GaLuO₃ [R3c] | DFT-HSE06 | calculated bandgap energy: 5.25 eV
perovskite VKF₃, element: V | PBEsol+U+V | mean U_LR: 6.32 eV | average metal–ligand intersite Hubbard V from linear response: 1.64 eV | PBEsol+U+V d-orbital weight at the VBM: 83 %
ScYB₈ [P4/mbm] | DFT-r2SCAN | density: 3.75 g/cm3 | decomposition energy ΔEd (compound minus competing phases): 16 meV per atom | atomization energy per atom: 6.36 eV/atom | D(EF): 0.11 per eV per atom
Be₃Ba₂O₅ [P-3c1] | DFT-r2SCAN | bulk modulus B0: 102 GPa
AlPt₄Y [P6₃mc] | DFT-r2SCAN | density: 14.66 g/cm3 | decomposition energy ΔEd (compound minus competing phases): 79 meV per atom | atomization energy per atom: 6.11 eV/atom | D(EF): 0.23 per eV per atom
MgVO₄H₂ [P2₁/c] | r2SCAN+D3 | density: 3.67 g/cm3 | decomposition energy ΔEd (compound minus competing phases): 19 meV per atom
Tl₇Rb₂Br₉ [Amm2] | DFT-r2SCAN | density: 5.06 g/cm3 | decomposition energy ΔEd (compound minus competing phases): 49 meV per atom | atomization energy per atom: 2.71 eV/atom
Mn₄LiO₈ [Cm] | r2SCAN+U | net magnetic moment μ: 0.00 Bohr magnetons per atom